DFT results

r2SCAN meta-GGA predicts that Mg₅RhCu [P4/mmm, tetragonal] has a bulk modulus of 61 GPa.
DFT (PBEsol) gives RhInCu₂ [Pmm2, orthorhombic] a bulk modulus of 152 GPa.
r2SCAN meta-GGA predicts that AgBGeS₄ [I4̄, tetragonal] has a bulk modulus of 58 GPa.
SevenNet-0 (machine-learned potential) predicts that Hf3Nb2C3N2 [I4/mmm] has a bulk modulus of 273 GPa.
PET-OMat-S (machine-learned potential) gives ZrPtSi [P6₃mc, hexagonal] a bulk modulus of 159 GPa.
PET-OMat-S (machine-learned potential) predicts that TaPt₆Ga [P4/mmm, tetragonal] has a bulk modulus of 225 GPa.
PET-OMat-S (machine-learned potential) predicts that Fe3Ni5 [R-3m] has a bulk modulus of 166 GPa.
MACE-MPA-0 (machine-learned potential) gives Mg₃Sc₂O₆ [R3m, rhombohedral] a bulk modulus of 123 GPa.
PET-OMAD-S (machine-learned potential) predicts that AlGa₄NP₄ [R3m, rhombohedral] has a bulk modulus of 91 GPa.
MACE-MPA-0 (machine-learned potential) gives ScCoC₂ [Amm2, orthorhombic] a bulk modulus of 183 GPa.
GFN1-xTB (tight binding) gives Al4NPAs2 [P-4m2] a bulk modulus of 69 GPa.
MACE-MPA-0 (machine-learned potential) gives Al₆Si₅ [R3̄c, rhombohedral] a bulk modulus of 74 GPa.